Relaxed structures from a DFT study of Si on Hf's site near the interface of monoclinic HfO2(001) on amorphous SiO2

They can include metastable forms and reference structures, such as a clean host or a free molecule. Learned potentials proposed many of the starting structures, and made any amorphous part.

A periodic cell (Hf49O178Si40, charge +1, net moment 1 μB), relaxed in r2SCAN:
267
Lattice="11.4649 0 0 0.1224 11.5557 0 0 0 26.6217" pbc="T T T"
O 0.523 4.085 0.021
O 10.484 1.832 0.087
O 2.901 8.636 0.076
O 7.943 8.83 0.102
O 3.441 11.315 0.074
O 1.193 6.742 0.229
O 6.185 4.137 0.316
O 2.787 2.287 0.493
O 9.644 5.321 0.54
O 0.605 9.315 0.493
O 7.462 0.242 0.642
O 5.463 6.984 0.737
Hf 5.684 11.407 0.683
Hf 3.551 6.748 0.923
Hf 10.012 9.028 0.983
Hf 0.786 2.222 1.174
Hf 7.775 4.486 1.267
Hf 9.132 0.787 1.404
Hf 4.742 3.163 1.369
Hf 2.412 10.096 1.519
Hf 0.127 5.587 1.57
Hf 6.811 7.992 1.646
O 3.62 4.872 1.742
O 1.191 0.299 1.771
O 8.328 2.692 1.847
O 5.84 9.712 1.885
O 10.708 7.413 2.128
O 5.504 1.436 2.359
O 10.121 10.688 2.407
O 0.893 3.792 2.466
O 7.748 6.176 2.474
O 3.277 8.339 2.551
O 10.844 1.743 2.726
O 8.596 8.661 2.702
O 3.857 10.943 2.77
O 6.296 4.028 2.855
O 1.672 6.235 2.866
O 3.555 2.801 3.185
O 10.275 5.079 3.167
O 1.202 9.686 3.244
O 8.172 0.583 3.307
O 5.867 7.558 3.489
Hf 0.241 0.006 3.662
Hf 7.173 2.312 3.719
Hf 2.606 4.514 3.672
Hf 9.396 6.921 3.651
Hf 4.838 9.334 3.743
Hf 3.973 1.023 4.038
Hf 10.917 3.328 4.109
Hf 1.799 7.939 4.056
Hf 8.659 10.31 4.085
Hf 6.229 5.687 4.215
O 1.956 0.7 4.419
O 6.659 10.024 4.442
O 4.212 5.4 4.527
O 8.908 3.082 4.572
O 11.216 7.122 4.793
O 1.367 3.412 4.909
O 5.875 1.309 5.029
O 8.166 5.939 5.12
O 3.569 8.202 5.124
O 10.564 10.509 5.052
O 11.127 1.47 5.326
O 8.996 8.375 5.324
O 4.38 10.683 5.34
O 6.622 3.779 5.417
O 1.834 5.983 5.524
O 3.607 2.015 5.909
O 10.712 4.675 5.864
Si 0.233 5.973 5.948
O 1.291 8.928 5.867
O 8.292 11.302 5.917
O 5.903 6.578 6.09
Hf 1.583 1.818 6.311
Hf 6.279 10.974 6.3
Hf 8.47 4.1 6.369
Hf 10.782 8.759 6.377
Hf 3.843 6.325 6.459
Hf 9.896 0.47 6.721
Hf 5.309 2.738 6.738
Hf 3.064 9.664 6.725
Hf 7.665 7.354 6.793
O 2.116 11.448 7.032
O 4.363 4.509 7.134
O 6.735 9.141 7.088
O 9.042 2.32 7.159
O 11.336 6.852 7.26
O 6.241 1.056 7.652
O 4.027 8.028 7.72
O 10.859 10.311 7.655
O 8.619 5.691 7.755
O 1.7 3.201 7.855
O 4.777 10.549 7.918
O 0.056 1.252 7.952
O 7.045 3.663 7.992
O 9.376 8.227 8.012
O 2.612 5.991 8.129
O 8.807 0.113 8.508
O 1.976 9.294 8.481
O 4.326 2.447 8.569
O 6.675 7.058 8.671
Hf 7.926 1.907 8.929
O 11.073 4.692 8.924
Hf 5.646 8.836 8.94
Hf 1.113 11.121 8.887
Hf 3.247 4.213 8.954
Hf 10.193 6.564 9.144
Hf 4.711 0.613 9.297
Hf 0.238 2.823 9.362
Hf 9.364 9.874 9.376
Hf 7.047 5.231 9.461
Hf 2.496 7.559 9.463
O 2.712 0.261 9.681
O 7.383 9.558 9.716
O 9.641 2.405 9.918
O 5.072 4.898 9.875
O 0.512 7.162 9.918
O 11.254 10.169 10.201
O 6.6 0.867 10.257
O 2.025 3.186 10.403
O 8.907 5.446 10.429
O 4.429 7.753 10.38
O 7.326 3.321 10.543
O 5.133 10.248 10.516
O 0.478 1.019 10.564
O 2.805 5.628 10.672
O 9.675 7.955 10.72
O 4.321 1.604 11.098
O 2.108 8.86 11.137
O 8.962 10.975 11.137
O 11.217 4.043 11.153
O 6.682 6.131 11.527
Hf 2.328 1.207 11.574
Hf 9.179 3.642 11.579
Hf 4.687 5.912 11.649
Hf 7.052 10.474 11.612
Hf 0.123 8.268 11.732
Hf 10.626 0.003 11.839
Hf 6.123 2.2 11.814
Hf 3.862 9.465 11.916
Hf 1.589 4.596 12.049
Hf 8.391 7.032 12.384
O 7.515 8.768 12.36
O 3.038 11.138 12.384
O 4.992 3.857 12.51
O 1.443 6.889 12.624
O 10.982 9.851 12.709
O 9.646 1.693 12.798
O 7.222 0.676 12.884
O 2.54 2.877 12.896
O 4.008 7.702 13.006
O 0.7 0.662 13.148
O 7.597 3.08 13.052
O 9.303 4.941 13.094
O 10.468 7.059 13.145
O 5.47 10.509 13.097
O 3.258 5.393 13.304
O 4.79 1.59 13.63
Si 4.001 3.09 13.582
O 0.397 4.702 13.596
Si 2.713 6.898 13.623
Si 8.256 1.721 13.657
Si 10.555 5.576 13.924
Si 5.045 0.037 14.267
O 1.594 9.83 14.273
O 8.071 6.942 14.356
Si 0.841 11.304 14.477
O 3.891 3.519 15.087
O 2.31 7.423 15.101
O 3.943 11.008 15.102
O 10.794 11.053 15.059
O 8.213 1.689 15.278
O 6.158 0.245 15.403
O 10.433 5.411 15.528
O 8.945 9.144 15.527
Si 1.595 8.812 15.555
O 1.547 0.437 15.708
Si 8.226 7.689 15.763
O 11.504 8.653 15.938
Si 10.337 9.797 15.997
Si 6.904 1.392 16.25
Si 2.91 11.134 16.325
O 6.013 2.747 16.438
O 6.766 7.863 16.408
Si 4.625 3.598 16.513
O 2.414 9.622 16.71
O 4.806 5.178 16.779
O 9.048 6.929 16.966
Si 10.271 5.881 17.07
O 10.216 10.34 17.496
O 3.439 0.344 17.575
O 3.555 2.997 17.552
O 0.172 6.594 17.564
O 7.221 0.794 17.715
O 4.576 7.732 17.658
Si 6.09 8.332 17.782
Si 4.214 6.167 17.926
O 6.336 9.918 17.859
O 2.634 5.995 18.099
O 10.027 4.713 18.212
Si 3.094 1.708 18.393
O 1.516 1.713 18.702
Si 7.041 11.09 18.724
Si 1.225 6.383 18.764
Si 10.069 10.593 19.072
O 6.667 7.709 19.181
O 4.977 5.683 19.266
O 8.474 10.695 19.39
O 10.752 0.38 19.45
O 1.373 7.734 19.621
O 3.983 1.74 19.724
Si 10.727 4.399 19.677
O 0.673 5.196 19.714
Si 0.393 1.48 19.852
O 10.766 9.383 19.901
O 5.943 11.378 19.874
O 11.026 2.849 19.98
Si 6.157 6.447 20.053
O 7.395 5.46 20.316
Si 0.747 8.928 20.482
O 1.828 10.147 20.459
Si 4.829 0.784 20.702
O 9.815 4.884 20.929
O 1.188 1.021 21.215
O 5.863 1.702 21.526
Si 8.344 5.02 21.547
O 5.493 6.831 21.494
O 3.686 -0.001 21.583
Si 2.2 11.255 21.596
O 5.242 4.19 21.977
O 0.562 8.481 22.038
O 7.773 3.597 22.144
Si 6.274 3.001 22.366
Si 5.048 5.694 22.556
O 8.3 6.191 22.697
O 1.708 10.617 23.034
O 3.549 5.811 23.089
Si 0.755 9.323 23.4
O 6.084 2.486 23.906
O 5.999 5.818 23.865
Si 7.388 6.6 23.986
O 10.781 9.775 23.972
O 7.103 8.165 24.25
O 10.133 0.675 24.316
O 1.704 4.657 24.331
O 11.208 2.983 24.391
Si 3.215 5.152 24.535
O 8.282 10.406 24.502
O 3.544 1.418 24.567
O 1.349 8.382 24.581
O 10.707 5.51 24.748
Si 9.813 10.745 24.801
Si 4.821 2.421 24.884
O 4.139 3.875 24.942
Si 0.323 4.354 25.033
Si 11.08 1.609 25.181
O 8.142 6.041 25.318
Si 7.271 9.407 25.287
O 1.124 1.085 25.661
O 3.433 6.202 25.691
O 5.945 10.196 25.725
Si 9.684 6.213 25.774
Si 2.765 1.087 25.95
O 10.165 7.706 26.059
Si 1.4 8.213 26.178
O 5.225 1.811 26.358
O 9.977 10.757 26.427

A periodic cell (Hf49O178Si40, charge +1, net moment 1 μB), relaxed in r2SCAN:
267
Lattice="11.4649 0 0 0.1224 11.5557 0 0 0 26.6217" pbc="T T T"
O 0.524 4.107 0.034
O 2.905 8.676 0.046
O 10.478 1.849 0.093
O 7.947 8.847 0.128
O 3.442 11.348 0.076
O 6.168 4.171 0.312
O 1.228 6.761 0.27
O 2.775 2.321 0.478
O 0.602 9.323 0.503
O 7.45 0.252 0.644
O 9.647 5.314 0.552
O 5.51 7.031 0.69
Hf 5.677 11.407 0.693
Hf 3.602 6.813 0.882
Hf 10.002 9.033 0.979
Hf 0.773 2.25 1.185
Hf 7.764 4.511 1.265
Hf 9.121 0.799 1.406
Hf 4.734 3.186 1.35
Hf 2.408 10.133 1.505
Hf 0.132 5.611 1.59
O 3.619 4.933 1.73
Hf 6.835 7.995 1.686
O 1.183 0.339 1.768
O 8.303 2.704 1.841
O 5.839 9.717 1.905
O 10.649 7.384 2.036
O 5.496 1.456 2.356
O 10.125 10.707 2.403
O 0.887 3.8 2.489
O 7.737 6.175 2.493
O 3.251 8.371 2.523
O 10.814 1.778 2.74
O 8.611 8.675 2.738
O 3.856 10.965 2.767
O 6.268 4.033 2.851
O 1.626 6.252 2.973
O 3.539 2.813 3.147
O 10.311 5.13 3.248
O 1.225 9.775 3.241
O 8.156 0.576 3.312
O 5.831 7.541 3.484
Hf 2.64 4.561 3.619
Hf 0.191 0.044 3.657
Hf 7.152 2.308 3.704
Hf 9.469 6.974 3.724
Hf 4.806 9.313 3.739
Hf 3.977 1.043 4.014
Hf 10.871 3.382 4.141
Hf 1.688 8.026 4.059
Hf 8.663 10.306 4.11
Hf 6.265 5.679 4.216
O 1.938 0.782 4.411
O 8.887 3.085 4.539
O 4.206 5.402 4.548
O 6.643 10 4.458
O 11.207 7.559 4.58
O 1.423 3.454 4.896
O 5.86 1.292 5.025
O 10.549 10.546 5.046
O 8.187 5.919 5.132
O 3.528 8.133 5.138
O 11.153 1.472 5.338
O 4.355 10.655 5.337
O 6.613 3.762 5.408
O 8.949 8.366 5.403
O 1.713 5.524 5.814
O 3.601 2.042 5.879
O 1.339 8.944 5.923
O 8.274 11.292 5.938
O 10.68 4.368 6.038
O 5.904 6.567 6.091
Hf 1.592 1.758 6.288
Hf 6.271 10.937 6.296
Hf 8.496 4.048 6.385
Hf 10.859 8.54 6.375
Hf 3.852 6.297 6.457
Hf 9.913 0.392 6.708
Hf 5.312 2.721 6.724
Hf 3.095 9.628 6.745
Hf 7.671 7.322 6.802
Si 0.462 5.027 6.996
O 2.146 11.436 7.032
O 8.996 2.234 7.136
O 6.735 9.115 7.109
O 4.407 4.518 7.178
O 11.367 6.674 7.208
O 1.433 3.562 7.529
O 10.883 10.251 7.636
O 6.212 1.044 7.659
O 4.037 7.982 7.744
O 8.584 5.643 7.773
O 0.142 1.291 7.948
O 4.786 10.52 7.924
O 7.034 3.615 8.002
O 9.421 8.147 8.04
O 2.573 5.975 8.16
O 8.848 0.08 8.521
O 4.192 2.396 8.492
O 2.001 9.28 8.509
O 11.148 4.737 8.562
O 6.678 7.028 8.7
Hf 7.917 1.863 8.914
Hf 1.097 11.103 8.877
Hf 3.336 4.24 8.996
Hf 5.666 8.808 8.953
Hf 10.219 6.52 9.123
Hf 4.697 0.596 9.283
Hf 0.149 2.889 9.348
Hf 9.393 9.828 9.365
Hf 7.096 5.198 9.461
Hf 2.509 7.567 9.496
O 2.71 0.217 9.678
O 7.404 9.531 9.719
O 9.642 2.446 9.862
O 5.097 4.861 9.89
O 0.532 7.098 9.938
O 2.008 3.162 10.213
O 11.268 10.127 10.206
O 6.587 0.839 10.25
O 8.975 5.372 10.398
O 4.44 7.732 10.405
O 0.457 0.997 10.536
O 7.345 3.285 10.546
O 5.14 10.229 10.516
O 2.848 5.582 10.701
O 9.69 7.92 10.745
O 4.313 1.645 11.047
O 8.973 10.957 11.128
O 11.256 3.895 11.227
O 2.113 8.85 11.152
Hf 2.315 1.2 11.521
O 6.723 6.096 11.528
Hf 9.218 3.614 11.609
Hf 7.064 10.458 11.604
Hf 4.71 5.902 11.682
Hf 0.122 8.246 11.742
Hf 6.127 2.191 11.806
Hf 10.757 11.535 11.835
Hf 3.87 9.465 11.926
Hf 1.54 4.595 12.053
Hf 8.409 7.028 12.403
O 7.518 8.754 12.371
O 3.051 11.156 12.358
O 5.012 3.853 12.519
O 1.469 6.864 12.598
O 10.992 9.834 12.714
O 9.641 1.664 12.791
O 2.539 2.893 12.812
O 7.218 0.665 12.874
O 4.016 7.691 13.013
O 0.708 0.657 13.133
O 7.607 3.07 13.056
O 9.353 4.934 13.096
O 5.469 10.499 13.093
O 10.487 7.066 13.185
O 3.287 5.378 13.325
O 4.772 1.582 13.59
Si 3.983 3.09 13.554
Si 2.721 6.876 13.625
Si 8.252 1.703 13.656
O 0.464 4.766 13.67
Si 10.581 5.58 13.96
Si 5.032 0.04 14.248
O 1.603 9.83 14.265
O 8.085 6.931 14.371
Si 0.845 11.303 14.467
O 10.796 11.053 15.044
O 3.832 3.45 15.077
O 2.301 7.418 15.092
O 3.931 11.016 15.087
O 8.207 1.675 15.277
O 6.142 0.252 15.387
Si 1.6 8.813 15.548
O 8.952 9.145 15.523
O 10.4 5.389 15.556
O 1.541 0.436 15.705
Si 8.236 7.691 15.773
O 11.51 8.659 15.94
Si 10.342 9.803 15.991
Si 6.888 1.394 16.239
Si 2.909 11.137 16.319
O 5.994 2.751 16.41
O 6.771 7.867 16.403
Si 4.593 3.585 16.487
O 4.76 5.173 16.721
O 2.423 9.621 16.701
O 9.057 6.946 16.986
Si 10.266 5.88 17.093
O 10.221 10.358 17.486
O 3.438 0.348 17.568
O 3.55 2.999 17.561
O 0.179 6.583 17.568
O 4.579 7.72 17.644
O 7.195 0.799 17.708
Si 6.088 8.331 17.776
Si 4.219 6.153 17.902
O 6.321 9.918 17.854
O 2.644 5.993 18.12
O 10.018 4.721 18.241
Si 3.091 1.706 18.397
O 1.513 1.708 18.71
Si 7.031 11.09 18.716
Si 1.229 6.377 18.774
Si 10.066 10.596 19.064
O 5.027 5.649 19.21
O 6.671 7.709 19.172
O 8.469 10.697 19.372
O 10.749 0.379 19.457
O 1.366 7.727 19.633
O 3.983 1.733 19.725
Si 10.729 4.398 19.699
O 0.68 5.188 19.722
Si 0.391 1.477 19.861
O 10.76 9.38 19.887
O 5.943 11.374 19.876
O 11.024 2.846 19.992
Si 6.169 6.435 20.031
O 7.416 5.47 20.323
Si 0.736 8.927 20.484
O 1.821 10.144 20.461
Si 4.828 0.778 20.706
O 9.828 4.884 20.957
O 1.187 1.016 21.222
O 5.862 1.695 21.534
O 5.473 6.818 21.458
Si 8.352 5.023 21.562
Si 2.199 11.248 21.601
O 3.807 11.547 21.583
O 5.245 4.186 21.964
O 0.539 8.488 22.04
O 7.774 3.597 22.145
Si 6.274 2.999 22.365
Si 5.044 5.692 22.537
O 8.303 6.189 22.716
O 1.711 10.607 23.038
O 3.544 5.802 23.068
Si 0.741 9.325 23.404
O 5.991 5.828 23.848
O 6.081 2.498 23.908
Si 7.385 6.596 24.004
O 10.774 9.801 23.97
O 10.113 0.698 24.322
O 1.702 4.681 24.344
O 7.107 8.159 24.277
O 11.215 2.996 24.401
Si 3.217 5.168 24.527
O 8.271 10.41 24.514
O 3.539 1.438 24.565
O 1.32 8.375 24.587
O 10.701 5.517 24.759
Si 9.803 10.762 24.804
Si 4.818 2.436 24.885
O 4.138 3.892 24.949
Si 0.322 4.367 25.046
Si 11.073 1.62 25.186
O 8.132 6.025 25.337
Si 7.269 9.408 25.307
O 1.115 1.088 25.654
O 3.449 6.241 25.662
O 5.939 10.193 25.742
Si 9.678 6.217 25.787
Si 2.753 1.113 25.946
O 10.152 7.719 26.033
Si 1.398 8.225 26.185
O 5.223 1.828 26.361
O 9.975 10.774 26.427

A periodic cell (Hf49O178Si40, charge +1, net moment 1 μB), relaxed in r2SCAN:
267
Lattice="11.4649 0 0 0.1224 11.5557 0 0 0 26.6217" pbc="T T T"
O 0.518 4.07 0
O 10.479 1.83 0.076
O 2.885 8.624 0.085
O 7.941 8.828 0.116
O 3.441 11.304 0.071
O 1.165 6.722 0.162
O 6.171 4.138 0.299
O 2.778 2.275 0.486
O 9.64 5.293 0.527
O 0.594 9.3 0.498
O 7.454 0.252 0.625
Hf 5.68 11.396 0.686
O 5.461 6.986 0.785
Hf 3.542 6.754 0.938
Hf 10.002 9.007 0.964
Hf 0.778 2.218 1.168
Hf 7.766 4.487 1.246
Hf 9.129 0.777 1.391
Hf 4.735 3.166 1.354
Hf 0.133 5.584 1.531
Hf 2.416 10.089 1.529
O 3.614 4.861 1.712
Hf 6.836 7.977 1.676
O 1.19 0.298 1.768
O 8.323 2.688 1.831
O 5.883 9.72 1.897
O 10.645 7.355 2.011
O 5.505 1.438 2.361
O 0.895 3.792 2.441
O 10.139 10.684 2.401
O 7.762 6.155 2.485
O 3.32 8.353 2.557
O 10.835 1.748 2.727
O 8.628 8.657 2.736
O 6.296 4.026 2.839
O 1.697 6.272 2.76
O 3.877 10.964 2.757
O 3.561 2.817 3.179
O 10.346 5.108 3.244
O 8.165 0.554 3.293
O 1.267 9.72 3.269
O 5.907 7.573 3.513
Hf 2.58 4.54 3.622
Hf 0.348 11.535 3.644
Hf 7.164 2.291 3.687
Hf 9.524 6.953 3.711
Hf 4.862 9.353 3.743
Hf 3.989 1.04 4.015
Hf 10.883 3.334 4.109
Hf 1.824 7.918 4.085
Hf 8.695 10.29 4.094
Hf 6.335 5.694 4.175
O 1.951 0.739 4.419
O 4.271 5.391 4.476
O 6.685 10.015 4.476
O 8.865 3.053 4.551
O 11.281 7.495 4.586
O 1.33 3.453 4.873
O 5.871 1.32 5.038
O 8.231 5.908 5.126
O 10.584 10.473 5.056
O 3.676 8.277 5.153
O 11.13 1.427 5.319
O 2.283 6.044 5.264
O 4.406 10.744 5.34
O 6.588 3.791 5.403
O 9.003 8.348 5.398
O 3.577 2.091 5.866
O 1.401 8.886 5.946
O 8.308 11.319 5.916
O 10.57 4.317 6.055
O 5.977 6.588 6.067
Hf 1.571 1.81 6.207
Hf 10.916 8.545 6.34
Hf 6.306 10.97 6.298
Hf 8.437 4.038 6.377
Hf 3.962 6.384 6.471
Hf 9.919 0.398 6.705
Hf 5.292 2.745 6.712
Hf 3.133 9.689 6.726
Hf 7.711 7.341 6.796
O 2.139 11.467 7.014
O 6.782 9.143 7.122
O 8.995 2.243 7.17
O 4.412 4.543 7.159
Si 0.112 4.875 7.215
O 11.416 6.524 7.226
O 1.321 3.737 7.519
O 10.902 10.266 7.626
O 6.214 1.078 7.666
O 4.075 8.054 7.75
O 8.56 5.66 7.787
O 0.164 1.341 7.944
O 4.813 10.555 7.922
O 7.017 3.625 8.017
O 9.492 8.143 8.03
O 2.654 6.034 8.123
O 8.841 0.082 8.515
O 4.159 2.42 8.479
O 2.018 9.307 8.502
O 10.848 4.615 8.686
O 6.679 7.047 8.703
Hf 7.91 1.87 8.924
Hf 1.113 11.117 8.851
Hf 3.332 4.288 8.975
Hf 5.683 8.835 8.952
Hf 10.168 6.551 9.191
Hf 4.695 0.627 9.274
Hf 0.108 2.825 9.44
Hf 9.406 9.849 9.357
Hf 7.079 5.214 9.468
Hf 2.514 7.588 9.475
O 2.715 0.228 9.678
O 7.425 9.533 9.729
O 5.082 4.882 9.886
O 0.521 7.082 9.925
O 9.618 2.363 9.965
O 1.988 3.187 10.193
O 11.273 10.146 10.2
O 6.581 0.849 10.256
O 4.431 7.748 10.403
O 0.465 0.997 10.546
O 8.932 5.415 10.472
O 5.148 10.239 10.515
O 7.333 3.305 10.559
O 2.826 5.599 10.688
O 9.685 7.94 10.745
O 4.309 1.664 11.044
O 2.105 8.857 11.146
O 8.974 10.966 11.126
O 11.238 3.869 11.284
Hf 2.327 1.2 11.526
O 6.69 6.116 11.549
Hf 7.068 10.46 11.607
Hf 9.191 3.614 11.653
Hf 4.689 5.917 11.683
Hf 0.125 8.26 11.739
Hf 6.122 2.195 11.813
Hf 10.748 11.545 11.842
Hf 3.872 9.465 11.916
Hf 1.534 4.604 12.059
Hf 8.394 7.024 12.416
O 7.525 8.76 12.378
O 3.052 11.156 12.357
O 5.005 3.859 12.521
O 1.461 6.882 12.598
O 10.981 9.838 12.71
O 9.636 1.659 12.83
O 2.534 2.901 12.806
O 7.211 0.663 12.882
O 4.007 7.699 13.015
O 0.71 0.659 13.132
O 7.596 3.063 13.076
O 9.348 4.922 13.14
O 5.465 10.497 13.091
O 10.477 7.063 13.168
O 3.274 5.389 13.319
O 4.759 1.58 13.589
Si 3.978 3.092 13.553
Si 2.71 6.887 13.628
Si 8.241 1.693 13.679
O 0.475 4.79 13.685
Si 10.584 5.591 13.973
Si 5.022 0.035 14.248
O 1.591 9.833 14.265
O 8.082 6.937 14.381
Si 0.84 11.309 14.468
O 10.788 11.061 15.039
O 3.824 3.458 15.073
O 2.289 7.423 15.095
O 3.921 11.004 15.082
O 8.192 1.669 15.297
O 6.125 0.254 15.392
Si 1.584 8.818 15.55
O 8.935 9.161 15.529
O 10.41 5.419 15.57
O 1.537 0.44 15.703
Si 8.228 7.703 15.782
O 11.492 8.666 15.934
Si 10.33 9.816 15.992
Si 6.868 1.392 16.253
Si 2.902 11.136 16.317
O 5.976 2.751 16.416
O 6.76 7.865 16.407
Si 4.578 3.588 16.488
O 4.748 5.175 16.721
O 2.406 9.625 16.703
O 9.055 6.968 16.996
Si 10.267 5.907 17.106
O 10.219 10.378 17.484
O 3.44 0.348 17.558
O 3.529 3 17.554
O 0.178 6.612 17.583
O 4.567 7.721 17.648
O 7.174 0.799 17.721
Si 6.077 8.33 17.781
Si 4.21 6.153 17.906
O 6.314 9.917 17.855
O 2.636 5.989 18.125
O 10.016 4.745 18.247
Si 3.084 1.702 18.391
O 1.507 1.693 18.701
Si 7.02 11.085 18.725
Si 1.23 6.395 18.785
Si 10.061 10.605 19.064
O 5.021 5.647 19.21
O 6.659 7.71 19.177
O 8.463 10.693 19.371
O 10.733 0.391 19.467
O 1.389 7.752 19.629
O 3.983 1.732 19.713
Si 10.726 4.416 19.704
O 0.67 5.217 19.739
Si 0.384 1.486 19.857
O 10.766 9.386 19.876
O 5.931 11.36 19.884
O 11.03 2.862 19.974
Si 6.16 6.433 20.036
O 7.41 5.47 20.323
Si 0.745 8.947 20.478
O 1.818 10.173 20.454
Si 4.825 0.783 20.704
O 9.82 4.882 20.964
O 1.181 1.041 21.221
O 5.867 1.703 21.514
O 5.462 6.813 21.461
O 3.678 0.013 21.589
Si 8.343 5.026 21.566
Si 2.192 11.273 21.6
O 5.225 4.183 21.962
O 0.55 8.503 22.03
O 7.76 3.604 22.153
Si 6.261 3.001 22.364
Si 5.031 5.687 22.541
O 8.297 6.196 22.713
O 1.697 10.634 23.032
O 3.54 5.814 23.087
Si 0.744 9.34 23.397
O 5.989 5.809 23.844
O 6.064 2.484 23.899
Si 7.373 6.59 24
O 10.769 9.786 23.964
O 10.113 0.68 24.312
O 1.692 4.693 24.327
O 7.087 8.151 24.27
O 11.232 2.966 24.37
Si 3.21 5.165 24.541
O 8.268 10.395 24.504
O 3.532 1.408 24.563
O 1.35 8.405 24.573
O 10.673 5.48 24.731
Si 9.798 10.748 24.798
Si 4.803 2.417 24.881
O 4.117 3.869 24.936
Si 0.315 4.348 25.016
Si 11.079 1.601 25.172
O 8.115 6.015 25.332
Si 7.263 9.397 25.3
O 1.115 1.061 25.656
O 3.456 6.21 25.696
O 5.935 10.183 25.733
Si 9.668 6.199 25.764
Si 2.756 1.072 25.948
O 10.133 7.705 26.006
Si 1.388 8.21 26.167
O 5.214 1.807 26.354
O 9.969 10.758 26.422
